r2SCAN+rVV10 run on AgLa4Te3 [P2/c] finished: N_4d(EF) of Ag in states/(eV·Ag atom) = 0.049, N_5d(EF) of La in states/(eV·La atom) = 1.20, N_4f(EF) of La in states/(eV·La atom) = 0.15, N_5s(EF) of Te in states/(eV·Te atom) = 0.008, N_5p(EF) of Te in states/(eV·Te atom) = 0.086
r2SCAN+rVV10 shifted to the HSE06 gap run on SrRb2I2Cl2 [I4/mmm] finished: n⊥c (λ = 589 nm) = 1.72, n (E ∥ c, λ = 589 nm) = 1.75
DFT (r2SCAN) run on Zn5Ag5La2 [Pmmm] finished: N_5d(EF) of La in states/(eV·La atom) = 1.30, N_4f(EF) of La in states/(eV·La atom) = 0.13, N_4d(EF) of Ag in states/(eV·Ag atom) = 0.047, N_3d(EF) of Zn in states/(eV·Zn atom) = 0.007
DFT (r2SCAN) run on Nb3S4 [P63/m] finished: interband contribution to ε2 at 3 eV = 9.1, interband contribution to ε2 at 5 eV = 9.5
r2SCAN+U run on Pd4Cu3AgO12 [Im-3] finished: total magnetic moment per atom = 0.00 Bohr magnetons per atom
DFT (r2SCAN) run on AuAg2La8 [C2/m] finished: density of states at the Fermi energy = 0.93 per eV per atom
DFT (r2SCAN) run on MoVTa2 [Fm-3m] finished: interband contribution to ε2 at 0.5 eV = 71, interband contribution to ε2 at 0.75 eV = 47, interband contribution to ε2 at 1 eV = 58, interband contribution to ε2 at 1.25 eV = 40, interband contribution to ε2 at 1.5 eV = 23, interband contribution to ε2 at 2 eV = 17
DFT (r2SCAN) run on MgZnZrO4 [Imma] finished: Pugh's ratio B/G = 2.05, longitudinal wave velocity = 7.14 km/s, vt = 3.88 km/s, average sound velocity = 4.33 km/s, Debye characteristic temperature = 567 K, κL,min = 1.6 W/(m·K)
r2SCAN+U run on PaInMn2O6 [R3] finished: volume per atom = 13.1 Å³/atom
DFT (r2SCAN) run on Hf3GeP2 [Immm] finished: reflectivity (450 nm) = 46 %, reflectivity (550 nm) = 43 %, reflectivity (633 nm) = 40 %, reflectivity (650 nm) = 40 %
DFT (r2SCAN) run on RhPd5Zn6 [Cmmm] (remark: metallic, and in good metals electrons carry most of the heat) finished: Pugh's ratio B/G = 3.81, longitudinal wave velocity = 4.67 km/s, vt = 2.06 km/s, average sound velocity = 2.32 km/s, Debye characteristic temperature = 289 K, κL,min = 0.85 W/(m·K)
DFT (r2SCAN) run on ScZrCoIr [F-43m] finished: absolute local spin moment on Zr including SOC = 0.15 μ_B, absolute local spin moment on Co including SOC = 1.55 μ_B, absolute local spin moment on Ir including SOC = 0.18 μ_B, net spin magnetic moment including spin–orbit interaction = 1.07 μB per formula unit
DFT (r2SCAN) run on Sn2AuFr [Cmcm] finished: formation energy per atom = -0.31 eV atom⁻¹
hybrid DFT (HSE06) run on SrCs3As2O6 [P-3m1] finished: computed E_gap = 0.00 eV
DFT (r2SCAN) run on Ga4ZnNi3La2 [P-4m2] finished: volume per atom = 17.9 Å³/atom
DFT (r2SCAN) run on Pd2Mg5Ca [Immm] finished: density of states at the Fermi energy = 0.50 per eV per atom
DFT (r2SCAN) run on Pd2Sr2Ba [P4/mbm] finished: reflectivity (450 nm) = 42 %, reflectivity (550 nm) = 50 %, reflectivity (633 nm) = 48 %, reflectivity (650 nm) = 48 %
r2SCAN+U run on Cr3Ca2O8 [P-1] finished: calcium electric field gradient (Vzz) = -3.14 ×10²¹ V/m², quadrupole asymmetry parameter for calcium = 0.53, modulus of the calcium nuclear quadrupole coupling e²Qq/h = 3.10 MHz, highest ν_NQR(Ca) = 0.644 MHz
DFT (r2SCAN) run on Tl3Y5 [P63/mcm] finished: ρ_calc = 7.49 g cm⁻³
DFT (r2SCAN) run on SnIr5Zr2 [Pbam] finished: Fermi-level DOS including spin-orbit effects = 0.36 per eV per atom
DFT (r2SCAN) run on RhSc2Y [Cmcm] finished: μ0M = 0.12 T, degree of spin polarisation at the Fermi energy = 6 %
r2SCAN shifted to the HSE06 gap run on 2H-Si finished: computed absorption onset relative to the band gap = 1.64 eV, lowest photon energy with direct absorption coefficient α_dir ≥ 10 μm⁻¹ = 3.01 eV, direct absorption coefficient at 589 nm = 0.0098 per μm, ideal solar cell efficiency η (thickness L = 0.5 μm, direct absorption) = 3.3 %
r2SCAN shifted to the HSE06 gap run on Cu2CaSrH6 [C2/c] finished: RI (long-wavelength limit) = 2.25, high-frequency relative permittivity = 5.06, real part of the complex refractive index at 589 nm = 2.48, optical anisotropy Δn in the long-wavelength limit = 0.154, birefringence (λ = 589 nm) = 0.324, lowest photon energy with direct absorption coefficient α_dir ≥ 1 μm⁻¹ = 2.23 eV
DFT (r2SCAN) run on FrBe2(BO3)F2 [R32] finished: formation energy per atom = -3.02 eV atom⁻¹